DFT results

Pd2CdAl [Fm-3m] | r2SCAN | volume: 15.6 Å³/atom
K3SbS3 [P213] | r2SCAN | shear modulus: 10 GPa | Young's modulus: 24 GPa